DFT results

Ba$_{2}$TiSnO$_{6}$ (P4/mmm)
functional: DFT-PBE
computed smallest direct gap: 2.120 eV